{"formula": "C2Zr3", "sg": "R-3c, no. 167", "case": "(0001) facet, 8.0 Å thick", "xc": "vdW-DF-C09", "work function φ [eV]": 3.7}
{"formula": "InN5Sc4", "sg": "C2/m, no. 12", "case": "(100) facet, 18.4 Å thick", "xc": "LDA", "work function φ [eV]": 3.7}
{"formula": "Ag5CdMg4", "sg": "P4/mmm, no. 123", "case": "(110) facet, 7.1 Å thick", "xc": "r2SCAN+rVV10", "work function φ [eV]": 4.2}
{"formula": "C3GeSi3Sn", "sg": "P3m1, no. 156", "case": "(11-20) facet, 5.0 Å thick", "xc": "PBE", "work function φ [eV]": 4.4}